- C15 TiCr2, Ta substituting for Ti (Ta_Ti), 1 of 8 replaced: DFT (r2SCAN) energy of substitution -0.26 eV
- Mg2PdAu6 [C2/m]: r2SCAN+SOC DOS within ~0.2 eV of EF 0.280 states/eV per atom
- MgPd3P [P21/m]: DFT (PBEsol) elastic-constant Debye temperature TD 274.1 K
- UCoAl [P-62m]: PBEsol+SOC (remark: doubtful: the run may have ended in a false, metastable or unconverged electronic or spin state) DOS within ~0.2 eV of EF 1.888 states/eV per atom, largest on-site spin moment 0.004 μB
- V3RuTe6 [R-3]: BEEF-vdW (remark: not the ground state) net magnetic moment μ 0.53 Bohr magnetons per atom
- TiTaCo3Cu [R3m], Sc substituting for Ti (Sc_Ti), 1 of 4 replaced: hybrid DFT (HSE06) energy of substitution 0.14 eV
- WPd6In [P4/mmm]: PET-OMat-S (machine-learned potential) cell volume per atom 15.8 Å3/atom
- FeB2, (10-10)-oriented film, thickness ≈ 10 Å: DFT (LDA) net magnetic moment μ 0.05 Bohr magnetons per atom
- ordered WS1.5Te0.5 [C2/m]: rev-vdW-DF2 cell volume per atom 19.8 Å3/atom
- LaNi4Zn2 [I4/mmm], neutral La vacancy (V_La), 28-atom supercell: hybrid DFT (HSE06) DOS within ~0.4 eV of EF 0.440 states/eV per atom
- Ag2SnSSe2(010) [Cmc2_1], 10.9-Å-thick slab: DFT (LDA) (remark: doubtful: it includes the strain energy of another functional's geometry) surface energy γ 0.34 J m⁻²
- Ta2CoAl3 [P6_3/mmc], neutral Al vacancy (V_Al), relative to the pure elements, supercell of 36 atoms: optPBE-vdW (remark: doubtful: it includes the strain energy of another functional's geometry) defect formation energy 2.57 eV
- K2RbAuBr2 [Imm2]: BEEF-vdW cell volume per atom 41.9 Å3/atom
- K3RbCu2Au2Cl4Br8 [P-4m2]: DFT (r2SCAN) (remark: doubtful: two programs disagree under PBEsol) electron band mass 0.22 m₀
- SnSbAs2 [R3m], Al substituting for Sn (Al_Sn), 1 of 7 replaced: r2SCAN+rVV10 unit-cell parameter a 3.948 Å, unit-cell edge length c 23.25 Å, mean distance between the dopant and its 3 nearest neighbours 2.426 Å, relative change in volume per atom 1.728 %
- Ti2PdSi2 [C2/m], neutral antisite Pd on the Ti sublattice (Pd_Ti) (site 1 of 2), 30-atom supercell: BEEF-vdW DOS within ~0.4 eV of EF 0.595 states/eV per atom